First-principles data

| Compound | Space group | Functional | Result |
|---|---|---|---|
| Re5Co2P12 | Pnnm | r2SCAN | avg. Bader charge (Re) 0.52 e; avg. Bader charge (Co) 0.21 e; avg. Bader charge (P) -0.25 e |
| rhombohedral Mn3VCl8 | R-3m, no. 166 | r2SCAN+U+rVV10 | avg. Bader charge (Mn) 1.45 e; avg. Bader charge (V) 1.45 e; avg. Bader charge (Cl) -0.72 e |